Simulation summary

trigonal AlGa$_{2}$As$_{3}$ (space group #156), neutral Ga vacancy (VGa) (site 1 of 4), supercell size: 36 atoms, reference: pure elements by PBEsol (remark: doubtful) → formation enthalpy 3.2 eV
D022 TaNi3 (space group I4/mmm), (100) surface, 7.2 Å film by PBEsol → workfunction 4.7 eV
cubic ordered AlTe$_{0.25}$S$_{0.75}$ (space group #221) by r2SCAN-L → N(E) within ~0.4 eV of E$_{F}$ 0.338 states/eV per atom
orthorhombic Ag$_{2}$CaSiSe$_{4}$ (space group #23) by HSEsol → calculated E$_{g}$^dir 1.385 eV
tetragonal Ag$_{5}$Se$_{4}$ (space group #87), Sb on the Ag site (SbAg) (6-fold site), 1/15 substitution by PBEsol → N(E) within ~0.4 eV of E$_{F}$ 0.403 states/eV per atom
orthorhombic AlYN$_{2}$ (space group #33), Pb on the Y site (PbY), 1/8 substitution by PBEsol → substitutional energy 5.1 eV
trigonal Zn$_{2}$MgF$_{6}$ (space group #162) by PBEsol → effective mass of electrons 0.48 m0
tetragonal Ni$_{2}$IrGe$_{2}$Si (space group #99) by r2SCAN+rVV10 → calculated band gap E$_{g}$ 0.0 eV
Mg2ZnCdS4 (space group Cm) by HSE06 → effective mass of electrons 0.23 m0
rhombohedral NiCu$_{4}$ZnSe$_{8}$ (space group #160) by PBEsol+DMFT → largest long-lived d-shell local moment in the paramagnetic state 0.156 Bohr magnetons, largest instantaneous d-electron local moment 1.117 Bohr magnetons, quasiparticle mass renormalisation 1.085
monoclinic WCa$_{2}$O$_{5}$ (space group #5), Ag on the Ca site (AgCa), 1/8 substitution by r2SCAN → substitutional energy 7.5 eV
cubic Pb$_{3}$CuNb$_{12}$ (space group #202) by HSEsol → N(E) within ~0.4 eV of E$_{F}$ 1.041 states/eV per atom
monoclinic Cd$_{6}$SSe$_{4}$Te (space group #8), neutral S on the Se site (SSe) (site 1 of 4), supercell size: 36 atoms, reference: pure elements by r2SCAN+SOC (remark: doubtful: it includes the strain energy of another functional's geometry) → formation enthalpy -0.1 eV
tetragonal Pt$_{2}$Nb (space group #139), (110) surface plane, film 9.6 angstroms in thickness by r2SCAN+rVV10+SOC → workfunction 4.9 eV
monoclinic SnPb$_{5}$S$_{6}$ (space group #10), (110) surface plane, film 10.8 angstroms in thickness by HSE06 → CBM depth below vacuum 3.8 eV
monoclinic Zr$_{2}$MnIn$_{2}$S$_{6}$ (space group #12) by r2SCAN (remark: not the ground state) → calculated maximum gap around the Fermi energy 0.559 eV, calculated electronic gap between occupied and empty levels 0.559 eV
rhombohedral Hg$_{3}$Cd$_{4}$S$_{6}$Se (space group #160), neutral S vacancy (VS) (site 1 of 6), 42-atom simulation cell by r2SCAN → average outward movement of the atoms coordinating the defect site -0.277 Å, maximum host-atom displacement 0.670 Å
orthorhombic CdZn$_{2}$Te$_{3}$ (space group #36) by HSE06 → calculated E$_{g}$^dir 1.931 eV
monoclinic ordered Sc$_{0.25}$In$_{0.25}$Al$_{0.5}$N (space group #12), (010) surface plane, film 4.6 angstroms in thickness by r2SCAN+rVV10 → workfunction 4.2 eV
Ag2HgGeS2Se2 (space group Fmm2) by PET-MAD-S 1.6 (machine-learned potential) (remark: without LO-TO splitting) → highest-frequency Γ mode without LO–TO splitting 334 cm-1
monoclinic ordered AlAs$_{0.8}$Sb$_{0.2}$ (space group #8), Si on the As site (SiAs) (site 2 of 2), 1/12 substitution by HSE06 (remark: doubtful: it includes the strain energy of another functional's geometry) → substitutional energy 2.5 eV
Ru$_{6}$WTi$_{5}$, thin film exposing the (001) face, slab thickness ca. 13 Å, Miller indices {110} in the underlying cubic lattice, Ir substitution at the outermost Ru positions by PBEsol → workfunction 4.4 eV
monoclinic HgCu$_{2}$Rh$_{3}$Mg$_{15}$ (space group #12) by r2SCAN → N(E) within ~0.4 eV of E$_{F}$ 0.401 states/eV per atom, G$_{VRH}$ 24.73 GPa, Young's modulus (Voigt–Reuss–Hill average) 65.23 GPa, highest Γ-point phonon frequency of the simulation cell 339.9 cm-1, energy of mixing ΔE$_{mix}$ (reference states: Mg$_{5}$RhCu and Mg$_{5}$RhHg, both in space group P4/mmm) 1.898 meV atom⁻¹, polycrystalline Poisson's ratio ν (Hill average) 0.319
orthorhombic ScAcO$_{3}$ (space group #74), Zr on the Ac site (ZrAc), 1/8 substitution by HSE06 (remark: doubtful: differences from other cells or methods may come from unequal k-meshes, smearings or other settings) → largest local spin magnetic moment μ$_{spin}$ 0.488 Bohr magnetons